First-principles data

* surface-hydroxylated m-HfO2(001) (7.6 OH_br/nm²), adsorbed product of the step O-H* + O-MoO2Cl* → (O)2MoO2* + HCl (earlier: MoO2Cl2 binds at O-H and loses Cl as HCl), surface concentration Γ = 0.95 nm⁻²: r2SCAN on r2SCAN+rVV10 geometries (remark: the product may have lower forms) shift of the vacuum level by the adsorbate (relative to the adsorbate-free surface) 0.62 eV